Calculated properties

Within DFT (PBEsol), a freestanding [111]-oriented nanowire, 0.44 nm in diameter, of Pt (Fm-3m, cubic) (7 atoms in one repeat length) (remark: not checked against measurements) is found to have an excess energy over the bulk crystal (0 K) of 2.239 eV/atom and an excess energy per nominal surface area (0 K) of 2.65 J/m².
[MoF5(H2O)]²⁻(aq) (spin-3/2 octahedral complex) was studied in ωB97M-V/SMD//B3LYP-D4 with no outer waters, where its lowest Wiberg bond order from Mo to F equals 0.41, its highest Wiberg bond order from Mo to F equals 0.46 and its Wiberg bond order from Mo to water equals 0.26.
Within r2SCAN+rVV10, CF adsorbed on bare NiAl(110) (coverage 1.08 per nm², intact) (remark: at best metastable, as a reacted form is lower in r2SCAN+rVV10) is found to have a shortest bond from adsorbate C to surface Al of 2.16 Å, a shortest bond from adsorbate C to surface Ni of 1.90 Å and a largest change in C-F bond length on adsorption of 0.105 Å.
the gas-phase WBr5 + SiH3 abstraction product complex before separation into WBr4 and SiH3Br (spin triplet) was studied in PW6B95-D3(BJ)//ωB97X-D3(BJ) (remark: not checked against measurements; strong spin-orbit coupling is left out), where its enthalpy at 298 K relative to the separated reactants equals -221.8 kJ/mol.
Within DFT (r2SCAN), the Σ59 (7-13)[11-2] symmetric tilt grain boundary in diamond-cubic Ge (remark: not checked against measurements; the cut leaves faces that lie above the crystal's plain ones) is found to have a work of separation of 1.83 J/m².
Within B2GP-PLYP-D3(BJ)//ωB97X-D3(BJ), the gas-phase dissociative electron attachment e⁻ + ZnMe(OEt) → ZnMe⁻ + OEt (remark: not checked against measurements; a structure keeps a stray imaginary mode) is found to have a thermochemical threshold energy at 0 K of 2.97 eV.
Within ωB97M-V//ωB97X-D3(BJ), gaseous SiH3(iBu) (name: isobutylsilane) (remark: not checked against measurements) is found to have a vertical ionization energy of 10.55 eV and an adiabatic ionization energy of 9.51 eV.
Aniline adsorbed on (101) surface of α-cristobalite SiO2 with 4.9 Si–H bonds per nm² (1.63 nm² surface unit cell, gas-phase pressure of 10 Pa) was studied in transition-state theory on optB88-vdW//r2SCAN+rVV10 (remark: not checked against measurements), where its log10 of the equilibrium fractional coverage by the intact molecule, ignoring reactions (250 °C) equals -7.7.
Ga on N's site in wurtzite GaN (P63mc) (charge +2, spin 1, about C3v symmetry, nucleus: N with 4 Ga at 1.91 to 1.96 Å, 3.28 Å from the atom with the most spin, mean of 6 alike) was studied in hybrid DFT (HSE06), where its net p spin on the atom (in its PAW sphere) equals 0.050 electrons.
Within rev-vdW-DF2, the O adatom on Ru(0001) at an initial EtCp coverage of 1.9 nm⁻² (1.59 nm² surface supercell) is found to have a shortest bond from adsorbate O to surface Ru of 2.00 Å.
Si3Ge (P-4m2) with As on 4.17% of the Si sites (1.5×10²¹ cm⁻³) (ordered alloy, periodic array of neutral dopants, site beside 2 Si and 2 Ge, at the undoped r2SCAN lattice, site symmetry mm2, no spin-orbit coupling) was studied in TASK on r2SCAN geometries (remark: not checked against measurements; another form is close in energy, and other methods may prefer it), where its band velocity relative to the undoped band's (corrected for the array's band folding, at the Fermi surface) equals 0.96, its spectral weight kept by the unfolded band (at the Fermi surface) equals 90 %, its share of the band on As (at the Fermi surface) equals 7.5 % and its share of the band on the replaced atom before doping (at the Fermi surface) equals 3.0 %.
gaseous GeClI3 (name: chlorotriiodogermane) was studied in ωB97X-D3(BJ), where its zero-point energy equals 0.106 eV, its lowest harmonic wavenumber equals 62 cm-1 and its highest harmonic wavenumber equals 445 cm-1.